First-principles data

BiLiS in P2_1/m | r2SCAN+rVV10 | cell volume per atom: 24.2 A^3/atom